a-HfO₂ (6.7 OH/nm²), reaction Si3H8 → SiH(SiH3)2* + H*, 1.19 nm² cell, gas at 10 Pa by transition-state theory on r²SCAN+rVV10 (remark: this method missed its lab check on sticking probabilities; one patch of a glass that a learned potential made; the product can fall back, so it assumes a further step that takes 1 s; with estimated vibrations) -> log10 of the net rate per site in s⁻¹ at 150 °C, ignoring competing reactions -17.4, log10 of the net rate per site in s⁻¹ at 250 °C, ignoring competing reactions -16.9, log10 of the net rate per site in s⁻¹ at 350 °C, ignoring competing reactions -16.6, log10 of the net rate per site in s⁻¹ at 450 °C, ignoring competing reactions -16.4